DFT results

HSE06 on r²SCAN geometries predicts that a Zn atom (neighbours O at 1.89, 1.93 and 2.01 Å; H at 1.72 Å; nearest metal Ga at 2.90 Å; 1.72 Å from the defect) at interstitial H (charge -1; as H on metal; nearest metals Zn at 1.7 Å, In at 2.2 Å, In at 2.2 Å, Ga at 2.9 Å and In at 3.3 Å) in low-density amorphous InGaZnO<sub>4</sub> (4.75 g/cm³) (remark: such values missed their lab check; a learned potential made the glass; usually not the lowest form at this charge; includes a lasting rearrangement of the glass) has a C_Q (e²qQ/h) of ⁶⁷Zn of -18.9 MHz and a η (EFG) of 0.46. LAK on r²SCAN geometries predicts that a Zn atom (bonded to 4 O; 3.60 Å from the defect) at interstitial H (charge +1; as a hydroxyl; nearest metals Zn at 2.5 Å, Zn at 2.5 Å, Zn at 2.5 Å, Zn at 2.9 Å and Ga at 2.9 Å) in gallium zinc oxide (amorphous, 1 Ga per 2 Zn) (remark: such values missed their lab check; a learned potential made the glass) has a C_Q (e²qQ/h) of ⁶⁷Zn of -21.1 MHz.